DFT results

Task: estimate the r2SCAN result for an O atom (bonded to 1 Ga and 3 Zn; 3.43 Å from the defect) at an O vacancy holding two H (charge +2; as one H on metal and a hydroxyl; the missing O was bonded to 1 In, 1 Ga and 1 Zn; nearest metals Zn at 1.9 Å, In at 2.1 Å, Ga at 2.7 Å, Zn at 3.4 Å and Zn at 3.4 Å) in amorphous InGaZnO4 of low density (5.53 g/cm³) (remark: not checked against measurements; a learned potential made the glass; without the cell's charged background, about 0.2 eV higher per unit of positive charge; with the core hole its sign may differ).
Answer: initial-state O 1s binding-energy shift (relative to its element's mean in the defect-free film) 0.59 eV and initial-state O 1s binding-energy shift (relative to the same atom without the defect) 0.07 eV

Task: estimate the r2SCAN result for an O atom (bonded to 1 In, 1 Ga and 1 Zn; 3.30 Å from the defect) at an O vacancy holding two H (charge +2; as one H on metal and a hydroxyl; the missing O was bonded to 1 In, 1 Ga and 2 Zn; nearest metals Zn at 1.8 Å, Zn at 2.0 Å, Ga at 2.2 Å, In at 2.9 Å and Zn at 3.3 Å) in In-Ga-Zn oxide (amorphous, 2:1:2 metal atomic ratio) (remark: not checked against measurements; a learned potential made the glass; without the cell's charged background, about 0.2 eV higher per unit of positive charge; with the core hole its sign may differ).
Answer: initial-state O 1s binding-energy shift (relative to its element's mean in the defect-free film) 0.23 eV and initial-state O 1s binding-energy shift (relative to the same atom without the defect) 0.31 eV